DFT results

According to DFT-PBE, ordered Ta0.5Nb0.5Bi [P21/m, monoclinic] has a density of 11.19 g/cm³, a cohesive energy of 4.99 eV/atom and a states at Fermi level of 0.96 per eV per atom.